Computed values

Compound & Space group & Method & Remark & Enthalpy of mixing ΔH_mix from the I4̄2m end members Cu₂ZnGeTe₄ and Cu₂ZnGeS₄ [meV atom⁻¹] \\
\hline
Cu2ZnGeTeS3 & Cm & HISS & doubtful: it includes the strain energy of another functional's geometry & 39.48 \\
Cu2ZnGeTe2S2 & Fmm2 & r²SCAN+SOC & doubtful: it includes the strain energy of another functional's geometry & 63.70 \\